DFT results

With rev-vdW-DF2, we obtain for a freestanding 2H-phase WS2 monolayer with one W atom replaced by Ta under 4% in-plane biaxial tension (remark: a lower bound, as the guest's own compounds aren't counted; not checked against measurements) a neutral dopant formation energy in W-rich conditions with bcc Ta as the dopant reference of -1.02 eV and a neutral dopant formation energy in S-rich conditions with bcc Ta as the dopant reference of -3.36 eV.
Calculations on in-plane C_Se + V_Se pair in a suspended 2H-MoSe2 monolayer with rev-vdW-DF2 (remark: a lower bound, as the guest's own compounds aren't counted; not checked against measurements) yield a ΔHf of the neutral defect, Mo-rich, C referenced to graphite of 3.94 eV and a ΔHf of the neutral defect, Se-rich, C referenced to graphite of 5.78 eV.
With r²SCAN+rVV10, we obtain for OH on Se's site in free-standing monolayer GeSe (puckered) (remark: not checked against measurements) a formation energy when neutral (from O2 gas, H2 gas and solid Se) of -0.85 eV.
With rev-vdW-DF2, we obtain for Mn on Mo's site beside an adatom of H in free-standing monolayer 2H-MoTe2 (remark: the same atoms are lower as another defect; its spin or shape changed in this method; a lower bound, as the guest's own compounds aren't counted; not checked against measurements) a Mo-rich neutral formation energy with α-Mn and H2 gas as the Mn and H sources of 2.02 eV and a Te-rich neutral formation energy with α-Mn and H2 gas as the Mn and H sources of 1.49 eV.
Calculations on As on Sn's site in free-standing monolayer 1T-SnSe2 with HSE06 hybrid DFT (remark: not checked against measurements) yield an E_f^0 referenced to solid arsenic and α-tin of 1.67 eV.
With HSE06 hybrid DFT, we obtain for substitutional OH at the Te site in a freestanding GaTe monolayer (remark: a lower bound, as the guest's own compounds aren't counted; not checked against measurements) a ΔHf of the neutral defect, Ga-rich, O referenced to O2 gas and H to H2 gas of -1.60 eV and a ΔHf of the neutral defect, Te-rich, O referenced to O2 gas and H to H2 gas of -0.67 eV.
With r²SCAN+rVV10, we obtain for Co on Mo's site beside an adatom of H in free-standing monolayer 2H-MoS2 (remark: not checked against measurements) a formation energy when neutral (from hcp Co, H2 gas and bcc Mo) of 3.65 eV.
Calculations on CO_Se substitutional complex in monolayer 1T-PtSe2 without substrate with rev-vdW-DF2 (remark: depends on the cell's size; not checked against measurements) yield a formation energy when neutral (from graphite, O2 gas and solid Se) of 0.24 eV.
Calculations on Lu_W in free-standing monolayer 2H-WSe2 with rev-vdW-DF2 (remark: not checked against measurements) yield an uncharged-defect formation energy (μ_Lu from hcp Lu, μ_W from bcc W) of -0.03 eV.
With HSE06 hybrid DFT, we obtain for Nb on Pt's site in free-standing monolayer 1T-PtS2 (remark: a hybrid suits the metal reservoir poorly; a lower bound, as the guest's own compounds aren't counted; not checked against measurements) a neutral dopant formation energy in Pt-rich conditions with bcc Nb as the dopant reference of -1.06 eV and a neutral dopant formation energy in S-rich conditions with bcc Nb as the dopant reference of -2.50 eV.
Calculations on substitutional point defect Mn_B in an unsupported h-BN monolayer with HSE06 hybrid DFT (remark: depends on the cell's size; a hybrid suits the metal reservoir poorly; not checked against measurements) yield a formation energy when neutral (from α-Mn and α-B) of 5.32 eV.
Calculations on substitutional F on the S site of freestanding single-layer Janus MoSSe (2H phase) with rev-vdW-DF2 (remark: not checked against measurements) yield a neutral-defect formation energy versus F2(g) and α-S of -0.28 eV.